Simulation summary

HSE06 run on 4H-SiC (space group P6_3mc), complex of a Si vacancy defect and Cl at the C position, 4H polytype, charge +1, spin 1, on the hexagonal site of Si and the quasi-cubic site of C, about Cs symmetry, nucleus: C with 4 Si at 1.88 to 1.89 Å, 2.96 Å from the atom with the most spin, mean of 2 alike finished: isotropic ¹³C hyperfine coupling a = 7.22 MHz, axial ¹³C hyperfine coupling b (A∥ = a + 2b) = 1.66 MHz, net spin on the atom (in its Voronoi cell) = 0.030 electrons, net s spin on the atom (in its PAW sphere) = 0.003 electrons, net p spin on the atom (in its PAW sphere) = 0.017 electrons